Simulation summary

Task: estimate the r2SCAN+rVV10//rev-vdW-DF2 result for the reaction Ru(C6H6)(tmm)* + O* → Ru(cyclo[CCHCHCHCHCH])(tmm)* + OH* on Ru(0001) precovered with 10.1 O per nm² (1.59 nm² cell, tmm: trimethylenemethane) (remark: the same calculation in rev-vdW-DF2 missed its lab check on clean surfaces' barriers; only an estimate, as no saddle converged; the clean surface's cell may differ in width).
Answer: transition-state energy relative to that on the clean surface, both referenced to the gas phase 1.18 eV

Q: What does DFT (r2SCAN) give for a vanadium atom occupying a Hf lattice site in HfO4Si [I41/amd, no. 141] (spin state with total moment 2 μB for defect charge -1 and 3 μB for defect charge -2) (remark: this method missed its lab check)?
A: The trap level Et − Ev (-/2-) is 4.45 eV and the trap depth Ec − Et (-/2-) is 1.55 eV.

Task: estimate the G0W0@ωB97X-D3(BJ)//ωB97X-D3(BJ) result for gaseous Ir(dmae)2 (name: bis(2-dimethylaminoethoxo)iridium) (remark: not checked against measurements).
Answer: IE of occupied level 7, numbered from the top with degenerate levels merged 9.2 eV, IE of occupied level 8, numbered from the top with degenerate levels merged 9.3 eV, IE of occupied level 9, numbered from the top with degenerate levels merged 10.0 eV, IE of occupied level 10, numbered from the top with degenerate levels merged 10.3 eV, IE of occupied level 11, numbered from the top with degenerate levels merged 10.5 eV and IE of occupied level 12, numbered from the top with degenerate levels merged 11.8 eV

Q: What does HSE06 on r2SCAN geometries give for a Zn atom (bonded to 4 O; 3.19 Å from the defect) at interstitial H (charge -1; as H on metal; nearest metals Zn at 1.6 Å, Zn at 1.7 Å, Zn at 2.7 Å, In at 2.9 Å and Zn at 3.2 Å) in amorphous ternary oxide containing indium and zinc in a mole ratio of 1 to 3 (remark: such values missed their lab check; a learned potential made the glass; usually not the lowest form at this charge; includes a lasting rearrangement of the glass)?
A: The ⁶⁷Zn quadrupolar coupling constant C_Q is 17.3 MHz.

Task: estimate the ωB97M-V//r2SCAN+rVV10 result for the reaction H* + H* → H2(g) (recombinative desorption) at two top atoms that face each other across a trough (Al-H and Sb-H) on otherwise uncovered (110) surface of AlSb (surface supercell of 1.61 nm²) (remark: not checked against measurements).
Answer: reaction energy with products at infinite separation -0.23 eV, reaction energy to the adsorbed products, before desorption -0.36 eV and desorption energy E_des (gaseous product) 0.14 eV

Q: What does HSE06 ΔSCF on r2SCAN geometries give for the metal atom (of those within 4 Å) whose 1s level changes most at interstitial H (charge +1) in amorphous Ga-Zn oxide (Ga:Zn = 1:5) (remark: not checked against measurements; a learned potential made the glass; without the cell's charged background, about 0.2 eV higher per unit of positive charge; some sites include a lasting rearrangement of the glass)?
A: The mean shift in Ga 2p core-electron binding energy (ΔCEBE) across 6 sites where the atom is gallium, measured from that element's average in the defect-free film is 0.33 eV, the minimum Ga 2p core-level binding-energy shift over 6 Ga sites (relative to the Ga mean in the defect-free film) is -0.19 eV, the Ga 2p BE shift vs. the defect-free film's Ga mean (highest of 6 sites occupied by Ga) is 0.68 eV, the mean shift in Zn 2p core-electron binding energy (ΔCEBE) across 22 sites where the atom is zinc, measured from that element's average in the defect-free film is 0.19 eV, the minimum Zn 2p core-level binding-energy shift over 22 Zn sites (relative to the Zn mean in the defect-free film) is -0.50 eV and the Zn 2p BE shift vs. the defect-free film's Zn mean (highest of 22 sites occupied by Zn) is 0.93 eV.

Task: estimate the optB88-vdW//rev-vdW-DF2 result for adsorbed SiH3CH3 on CoSi(100) (mixed Co/Si termination, Co precoverage 20.5 nm⁻²) (A = 1.17 nm²) (remark: the same calculation in rev-vdW-DF2 missed its lab check on clean surfaces; a pose with a barely broken bond is lower; an adsorbed state may be short-lived; it may split as it lands).
Answer: E_ads (negative if bound) -1.71 eV

Task: estimate the PBEsol ΔSCF on HSE06 geometries result for an Al atom (bonded to 5 O at 1.75 to 1.96 Å; bonded to the added O; 2.8 Å into the amorphous Al2SiO5 from the interface at the Ga face (0001) of GaN) at a Ga dangling bond (backed by three N) with added OH (charge 0; 0.2 Å into the amorphous Al2SiO5 from the interface at the Ga face (0001) of GaN) in a stack of (0001) GaN capped with Al2SiO5 (remark: atoms' shifts narrowly missed their lab check; one small model of the interface; the frozen core made Al's shifts 12% off in test molecules).
Answer: Al 2p core-level shift with respect to the mean binding energy in the interior of a-Al2SiO5 without the defect -0.79 eV, initial-state Al 2p CLS vs. the mean line of the defect-free a-Al2SiO5 interior -0.74 eV and core-hole relaxation contribution to the Al 2p chemical shift vs. the defect-free a-Al2SiO5 interior average -0.05 eV

Q: What does TASK on r2SCAN geometries give for the F-43m BP host with carbon incorporated at 1.56% of the phosphorus lattice positions (6.7×10²⁰ cm⁻³) (periodic neutral impurities, r2SCAN lattice of the undoped host, spin-orbit coupling neglected) (remark: not checked against measurements)?
A: The Fermi velocity relative to that of the undoped band, corrected for supercell zone folding is 0.99, the Fermi-surface spectral weight of the unfolded band is 98 %, the carbon admixture in the band at the Fermi energy is 1.4 % and the projected weight of the undoped band on the atom to be replaced, at the Fermi surface is 0.9 %.

Q: What does PBE0-D3(BJ)/SMD//B3LYP-D4 with 12 explicit outer waters give for the aqueous equilibrium [Rh(H2O)6]³⁺ + C2H3O2⁻ ⇌ [Rh(C2H3O2)(H2O)5]²⁺ + H2O (ligand, in any protonation state: acetate) (remark: the same calculation in ωB97M-V/SMD missed its lab check; the method's mean absolute error on like measurements is 3.3 log units)?
A: The log₁₀ K_bind (25 °C) is 5.9.

Q: What does RPBE//r2SCAN+rVV10 give for the etch reaction MgO(s) + 2 HCl(g) + 2 CH3CN(g) → MgCl2(CH3CN)2(g) + H2O(g) of solid MgO [Fm-3m] (remark: only r2SCAN+rVV10 has a lab check's verdict)?
A: The energy change of the overall reaction per etched atom is -0.87 eV.

Task: estimate the r2SCAN ΔSCF on r2SCAN+rVV10 geometries result for a C atom (bonded to 2 O and C) of intact adsorbed acetic acid on fluorinated monoclinic HfO2(001), with 7.6 bridging F per nm² (coverage 0.95 per nm²) (remark: its lab check passed, but had no case like this; one of several forms of this termination; the surface is metastable, as it has a lower form; less sure, as electrons probably drifted into a level that the hole pulls down).
Answer: C 1s binding energy (referenced to the vacuum level of the adsorbate-free surface, calibrated to one measured line) 295.27 eV

Task: estimate the BEEF-vdW on rev-vdW-DF2 geometries result for an ordered monolayer of the thiol C12H26S (R-SH → RS* + H*, R = dodecyl, H* on a surface anion) on bare tetragonal SrTiO3(001), SrO-ended (grafting density 4.95 molecules/nm², 3 per simulation cell) (remark: this kind of calculation missed its lab check; such changes were mostly too negative; protons moved, so the layer isn't quite the equation's product).
Answer: WF shift vs. uncoated substrate (flat-band vacuum-level step) 2.04 eV

Task: estimate the r2SCAN+rVV10 result for one adsorbed Ga atom on an Ti(0001) substrate (remark: this method missed its lab check on barriers).
Answer: activation energy for adatom hopping along the easiest direction 0.061 eV

Q: What does rev-vdW-DF2//r2SCAN+rVV10 give for H adsorbed on clean GaAs(110), coverage 13.3 nm⁻² (cell area 1.35 nm²) (remark: a rebuilt layer, which a real surface needn't reach; r2SCAN+rVV10 missed its lab check on level shifts)?
A: The vacuum-level shift ΔE_vac from the unmodified surface, with the slab-interior potential as reference is -0.47 eV.

Task: estimate the DFT (r2SCAN) result for a Ga atom (bonded to 4 O at 1.82 to 1.88 Å) in amorphous ternary oxide containing indium and gallium in a mole ratio of 1 to 5 (pristine, quenched model 6) (remark: such values missed their lab check; a learned potential made the glass; the sign means little, as η is near 1).
Answer: ⁷¹Ga quadrupolar coupling constant C_Q 13.0 MHz and ηQ 0.98